| Crystal | Symmetry | Functional | Result |
|---|---|---|---|
| L12 PdNi3 | Pm-3m | PBEsol | lowest zone-center optical phonon frequency (negative if imaginary) 170.6 cm⁻¹ |
| rhombohedral GeSi4C5 | R3m | SevenNet-l3i5 (machine-learned potential) | atomic volume 10.8 Å3/atom |